Simulation summary

Q: What does PBEsol interface line-up with HSE06 oxide band edges give for the high-k/metal gate stack (TiC, 2.1 nm HfO2, 0.5 nm SiO2 IL) with 1 Al at the cap plane, 3 atom(s) missing from the O plane, 4 missing from the contact plane and 3 N + 1 O present in the second plane?
A: The effective work function φ_eff is 4.91 eV.